Computed values

Crystal & Space group & Method & Result \\
\hline
Ba3BiSb & No. 14 & r²SCAN+rVV10 & elastic constant (C11) 56.5 GPa; elastic constant (C12) 17.3 GPa; elastic constant (C13) 15.6 GPa; elastic constant (C22) 44.8 GPa; elastic constant (C23) 17.7 GPa; elastic constant (C33) 31.1 GPa \\
NiTeO3 & Pnma & r²SCAN+U & elastic constant (C44) 89.7 GPa; elastic constant (C55) 59.4 GPa; elastic constant (C66) 69.4 GPa \\